formula	space group	method	result	experiment
Cs3TlCl4	No. 42	DFT-r2SCAN	density 3.78 g/cm³; energy above competing phases 11 meV/atom; cohesive energy 3.13 eV/atom	-
B2 LuMg	Pm-3m	DFT-r2SCAN	density 6.43 g/cm³; energy above competing phases -8 meV/atom; cohesive energy 3.06 eV/atom; states at Fermi level 1.02 per eV per atom	-
KAlTe2	No. 140	DFT-r2SCAN	density 4.08 g/cm³; energy above competing phases -68 meV/atom; cohesive energy 3.21 eV/atom	-
ZrCuSiAs-type LaMnAsO	P4/nmm	DFT-r2SCAN	density 6.15 g/cm³; energy above competing phases -190 meV/atom; cohesive energy 5.42 eV/atom	-
ordered Na0.5Li0.5NO3	No. 148	DFT-r2SCAN	density 2.39 g/cm³; energy above competing phases 1 meV/atom; cohesive energy 3.94 eV/atom	-
TcIr4PtBe4	No. 123	DFT-PBEsol	density 15.96 g/cm³; states at Fermi level 0.41 per eV per atom	-
Zr2SiH	I4/mcm	DFT-PBEsol	density 5.98 g/cm³; states at Fermi level 0.57 per eV per atom	-
SrCd2Ge2	No. 139	r2SCAN+rVV10	density 6.46 g/cm³; energy above competing phases 13 meV/atom; cohesive energy 2.91 eV/atom; states at Fermi level 0.42 per eV per atom	density = 6.28 g/cm³ (ThCr2Si2 type, X-ray density, X-ray diffraction)